First-principles data

Compound & Case & Theory & Remark & ⟨Bi–X⟩ bond length [Å] & Shortest bond distance involving bismuth [Å] & Bi-site ECoN & Δr$_{max}$(Bi) from the ideal site [Å] & ⟨Ti–X⟩ bond length [Å] & Shortest bond distance involving titanium [Å] \\
\hline
rutile TiO2 with 2 Bi for Ti and 1 O vacancy in 12 formula units & lowest arrangement found, stress-free, space group Pm & r2SCAN+rVV10 & not checked against measurements; the rutile cell is partly reconstructed; the rutile cell can't hold a distortion that may lower it; its symmetry isn't settled & 2.256 & 2.177 & 4.8 & 0.52 & 1.918 & 1.727 \\